Calculated properties

In the lab, SrBr2 (P4/n) shows a density of 4.22 g/cm³ (288 to 298 K). Within r2SCAN+rVV10, strontium bromide (SrBr2) (R-3m) is found to have a lattice constant a of 4.589 Å, a lattice constant c of 35.82 Å, a density of 3.774 g/cm³ and a mean distance to the nearest neighbour of 3.058 Å. Within SCAN, ScGeSbSe4 (R3m) (remark: doubtful: it includes the strain energy of another functional's geometry) is found to have a formation energy of -0.8 eV/atom. Within SevenNet-l3i5 (machine-learned potential), Zr6PtSe2 (P-62m) is found to have a shear modulus (Hill average) of 37.74 GPa, a Young's modulus (Hill average) of 102.6 GPa, an elastic constant C11 of 166.5 GPa, an elastic constant C12 of 98.88 GPa, an elastic constant C13 of 104.4 GPa and an elastic constant C33 of 148.6 GPa. W3B4 (Immm) was studied in HSE06 hybrid DFT, where its formation energy equals -0.3 eV/atom. CoAu4Cu5 (P3m1) was studied in DFT-LDA, where its magnetic moment equals 0.2 μB/atom. InGa2NAsP (Pm) (Pm order with 56% unlike pairs) was studied in rMS-RPBEl (remark: doubtful: it includes the strain energy of another functional's geometry), where its energy relative to the Pm order with 67% unlike pairs equals -1.087 meV/atom. C16H4Br4N4 (P-1) was studied in rVV10 (remark: doubtful), where its hole mass (harmonic mean over directions) equals 0.969 m_e. Within DFT (PBEsol), BaPdS2 (Cmcm) (-3% biaxial strain in the (001) plane) is found to have an energy relative to the unstrained cell of 17.00 meV/atom and a mean in-plane stress, positive in tension of -3.813 GPa. Within r2SCAN meta-GGA, La3PtPd8 (R-3m) is found to have a volume of 19 Å³/atom. Within PET-OMat-S (machine-learned potential), Pb2SiGe2 (R3m) (remark: without LO-TO splitting) is found to have a highest zone-center phonon of 353 cm-1. MgTiCdGa (Pmmm) (-1.5% biaxial strain in the (010) plane) was studied in LAK, where its reflectance at 589 nm equals 47.76 %, its refractive index at 589 nm equals 3.295, its extinction coefficient at 589 nm equals 2.604, its refractive index at 193 nm equals 0.825 and its extinction coefficient at 193 nm equals 2.634. CsRbCd2Bi2 (P4mm) was studied in mBEEF (remark: doubtful: it includes the strain energy of another functional's geometry), where its formation energy equals -0.4 eV/atom. Within r2SCAN meta-GGA, KLiCdSe2 (C2/m) is found to have a formation energy of -1.2 eV/atom. Within DFT (PBEsol), Mn5Co6Ge (Immm) (-2% uniaxial strain along [001]) is found to have a density of states within about 0.4 eV of the Fermi level of 0.656 states/eV per atom, a spin polarisation near the Fermi level of 74.86 %, a largest spin moment on one atom of 2.774 μB, an energy relative to the unstrained cell of 4.377 meV/atom and a uniaxial stress, positive in tension of -6.271 GPa. Within LDA+U, C20H8F2Mn2O8S2 (P-1) (remark: doubtful) is found to have a hole mass (harmonic mean over directions) of 3.845 m_e. Within rev-vdW-DF2, Sb4S3Se2Te (P3m1) (+1.5% uniaxial strain along [1-100]) is found to have a calculated smallest direct gap of 0.349 eV.